First-principles data

Formula; Symmetry; System; Method; Remark; Result
Ba3Al2Si2; Immm; -; PBEsol; -; density of states N(E) averaged over approximately E_F ± 0.2 eV 0.536 states/eV per atom
AgBiLi2; F-43m; +1.5% [001] uniaxial strain, lateral dimensions fixed; r2SCAN; -; "density of states N(E) averaged over approximately E_F ± 0.2 eV 0.022 states/eV per atom; E_strain 0.445 meV/atom; uniaxial stress (tension positive) 0.723 GPa"
CaMn2O6Sr; P4/mmm; -; PBE; "not the ground state; doubtful"; "density of states N(E) averaged over approximately E_F ± 0.2 eV 0.224 states/eV per atom; spin polarization P close to the Fermi level 95.53 %"
Nb3S5Se; -; sheet; PBEsol; -; density of states N(E) averaged over approximately E_F ± 0.2 eV 0.767 states/eV per atom
AsFIn2; P4/nmm; -; LDA; -; density of states N(E) averaged over approximately E_F ± 0.2 eV 0.326 states/eV per atom
As4BSb3; Amm2; -; PBEsol; -; density of states N(E) averaged over approximately E_F ± 0.2 eV 0.324 states/eV per atom
GaAlS3; Imma; -; PBE; -; density of states N(E) averaged over approximately E_F ± 0.2 eV 0.108 states/eV per atom
Mo2P4TaW; Amm2; -; r2SCAN; -; density of states N(E) averaged over approximately E_F ± 0.2 eV 0.444 states/eV per atom
Ca2FeMnSi2; P-4m2; shear strain of +6.75% between the [001] and [100] directions; PBE; -; "density of states N(E) averaged over approximately E_F ± 0.2 eV 0.587 states/eV per atom; spin polarization P close to the Fermi level -15.80 %; maximum local spin moment 2.044 μ_B"
CuO; P4_2/mmc; at the lattice parameters of AgO; PBEsol; -; "density of states N(E) averaged over approximately E_F ± 0.2 eV 0.615 states/eV per atom; ⟨v_F⟩ 2.799 10⁵ m/s"
AgSbSe2; R-3m; on the lattice of AgAsSe2; PBEsol; -; "density of states N(E) averaged over approximately E_F ± 0.2 eV 0.226 states/eV per atom; ⟨v_F⟩ 6.157 10⁵ m/s"
S3SeTi2; -; sheet; PBE; -; density of states N(E) averaged over approximately E_F ± 0.2 eV 0.176 states/eV per atom